First-principles data

Q: What does HSE give for a neutral Vac_Te center (site 1 of 3) in ordered MoVS2.5Te1.5 [P3m1] (36-atom supercell)?
A: The DOS within ~0.4 eV of EF is 0.194 states/eV per atom, the spin polarization ratio near the Fermi energy is 15.81 %, the total magnetization of the cell is 6.139 μB and the maximum local spin moment is 1.268 μB.

Task: estimate the PET-OMat-S (machine-learned potential) result for Ni3RuW [Cm].
Answer: G_VRH 96.14 GPa, E_VRH 254.5 GPa, highest Γ-point phonon frequency of the simulation cell 241.4 cm⁻¹, WNi4–WRu4 mixing energy (I4/m endmembers as reference) 45.92 meV/atom, Poisson's ratio (Voigt–Reuss–Hill average) 0.324 and aggregate compressional wave velocity VP 5.470 km s⁻¹

Q: What does GGA-PBEsol give for AlFeMn [P4/nmm]?
A: The magnetic moment is 0.62 Bohr magnetons per atom.

Task: estimate the r²SCAN result for a neutral V_Ti center in C5NbTa2Ti2 [R-3m] (40-atom supercell).
Answer: average outward displacement of the defect's nearest neighbors 0.073 Å and largest atomic shift in the host crystal 0.080 Å

Task: estimate the GGA-PBEsol result for a neutral V_Ta center (site 1 of 2) in Nb2Ru7Ta2Ti3 [Pm] (28-atom simulation cell, with respect to the elemental phases).
Answer: formation energy E_f 2.34 eV

Q: What does r²SCAN give for a neutral V_Ga center in GaRh4Sc3 [R-3m] (32-atom supercell)?
A: The DOS within ~0.4 eV of EF is 0.304 states/eV per atom.

Q: What does GGA-PBEsol give for Ag2RhZn3 [P4/mmm]?
A: The incompressibility is 130 GPa.

Task: estimate the r²SCAN result for an Ir_In center (site 2 of 2) in gamma-InSe [R3m] (site fraction 1/14) (remark: doubtful: it includes the strain energy of another functional's geometry).
Answer: substitution energy E_sub 2.97 eV

Task: estimate the MACE-MPA-0 (machine-learned potential) result for Sr9Al8SnSi18 [C2/m] (far pair).
Answer: pair interaction energy E_int (negative values indicate attraction) 0.052 eV

Q: What does HSE give for the (110) surface of MgYCu2 [Fm-3m] (9.3 Å film)?
A: The work function Φ is 3.02 eV.

Task: estimate the HSE result for AlRh5Ta2 [Fmm2] (closely spaced dopants).
Answer: DOS within ~0.4 eV of EF 0.266 states/eV per atom

Task: estimate the HSE result for AuIr2Ta2 [P4/mbm].
Answer: DOS within ~0.4 eV of EF 0.424 states/eV per atom, G_VRH 85.39 GPa, E_VRH 230.1 GPa, c11 318.1 GPa, c12 228.4 GPa and c13 184.8 GPa

Q: What does DFT-LDA give for the (100) facet of HfNb2Si2 [P4/mbm] (d_slab = 13.6 Å)?
A: The DOS within ~0.2 eV of EF is 0.657 states/eV per atom.

Task: estimate the PBEsol+SOC result for a neutral Cu vacancy in KH3Cu2Se2O10 [C2/m] (36-atom cell).
Answer: total magnetization of the cell 0.996 μB, maximum local spin moment 0.588 μB and largest absolute orbital contribution to an atom's magnetic moment 0.064 μB

Task: estimate the HSE result for the (110) facet of AgSe4Te [P2/c] (d_slab = 4.0 Å).
Answer: computed energy band gap 0.00 eV

Task: estimate the AM05 result for a neutral V_Te center (site 3 of 3) in CdPb5Se3Te3 [P3m1] (36-atom supercell).
Answer: computed maximum bandgap in the neighbourhood of the Fermi energy 0.391 eV and computed E_gap (HOMO-LUMO) 0.391 eV

Task: estimate the r²SCAN result for a neutral Ti_La center in BaLaO5Ti2 [P4/mmm] (36-atom simulation cell, with respect to the elemental phases).
Answer: formation energy E_f 3.43 eV

Task: estimate the GGA-PBEsol result for HfSn2GeO8 [Cmmm].
Answer: incompressibility 205 GPa

Q: What does HSE give for a Hg_Ga center (site 4 of 5) in ordered Ga0.625Al0.375As0.5Sb0.5 [Cm] (10% Hg doping)?
A: The computed E_gap (HOMO-LUMO) is 0.000 eV.

Task: estimate the GGA-PBEsol result for a Hf_Eu center in EuNiSi2 [Cmcm] (site fraction 1/8) (remark: not the ground state).
Answer: length of lattice vector a 4.031 Å, lattice parameter b 16.22 Å, unit-cell edge length c 3.975 Å, ⟨d⟩ from the doped site to its 15 NNs 3.038 Å and per-atom volume change ΔV/V0 -2.185 %

Q: What does GGA-PBEsol give for anatase O2Ti?
A: The ΔHf is -3.16 eV/atom.
Experiment gives it a formation enthalpy of -938.7 kJ/mol, or -3.243 eV/atom (anatase, 298.15 K).

Task: estimate the DFT-LDA result for W substituting for Si in TaSi2 [P3212] (1 in 18) (remark: doubtful: it includes the strain energy of another functional's geometry).
Answer: substitution energy E_sub 2.64 eV

Task: estimate the GGA-PBEsol result for a Pt_Ge center in orthorhombic Cu2GeSe3 (site fraction 1/5) (remark: doubtful: it relaxed to a cell whose proportions differ from the given one's by over 8%).
Answer: substitution energy E_sub 0.76 eV

Task: estimate the r2SCAN+SOC result for the (0001) surface of TaSn2 [P6222] (4.9 Å film) (remark: doubtful: it includes the strain energy of another functional's geometry).
Answer: surface formation energy 1.15 J/m2

Task: estimate the HSE result for the (010) facet of Br2H2O2PbSr [Cm] (d_slab = 8.1 Å).
Answer: surface formation energy 0.34 J/m2

Q: What does GGA-PBEsol give for a Ni_Co center in CoMn7 [Fm-3m] (site fraction 1/4) (remark: doubtful)?
A: The total magnetization of the cell is 1.578 μB and the maximum local spin moment is 0.719 μB.

Q: What does GGA-PBEsol give for the (110) facet of As2Cs2Ga2O [C2/m] (d_slab = 11.4 Å)?
A: The surface formation energy is 0.36 J/m2.

Q: What does SevenNet-0 (machine-learned potential) give for Nb6MoRu [I4/mmm] (remark: without LO-TO splitting)?
A: The highest phonon wavenumber at q = 0 (without LO–TO splitting) is 190 cm⁻¹.

Task: estimate the HSE result for CrSi2 [Fddd].
Answer: computed energy band gap 0.72 eV
When CrSi2 (C40, P6222) is measured, the band gap is 0.35 eV (thermal gap, resistivity and Hall effect).

Q: What does GGA-PBEsol give for a neutral Ta_Mo center in MoTa7 [Pmmm] (supercell of 32 atoms, under molybdenum-rich conditions)?
A: The formation energy E_f is 0.46 eV.

Q: What does DFT-LDA give for a Sb_Pb center in NbO6Pb2Ti [P4/mmm] (site fraction 1/8)?
A: The DOS within ~0.4 eV of EF is 0.324 states/eV per atom.

Task: estimate the HSE result for a neutral V_Hf center (13-fold site) in Hf6In2Pt [P-62m] (27-atom simulation cell, with respect to the elemental phases) (remark: doubtful: it includes the strain energy of another functional's geometry).
Answer: formation energy E_f 2.36 eV